Computed values

formula & symmetry & functional & calculated minimum direct band gap [eV] \\
\hline
Bi$_2$GeSe$_5$Sn & Cm, #8 & HISS+SOC & 0.317 \\